[SevenNet-l3i5 (machine-learned potential)] hexagonal CoPd3 (No. 194): ΔH_f = 0.04 eV per atom
[r2SCAN] tetragonal TaRhCoCd (No. 119) (remark: doubtful: it includes the strain energy of another functional's geometry): ΔH_f = -0.10 eV per atom
[HSE06] monoclinic CaCu2Sn2 (No. 12): calculated VBM–CBM gap = 0.00 eV
[PET-OMat-S (machine-learned potential)] tetragonal ordered Rb0.5K0.5BaP (No. 115), SL with (m, n) = (1, 1): bulk modulus B = 24 GPa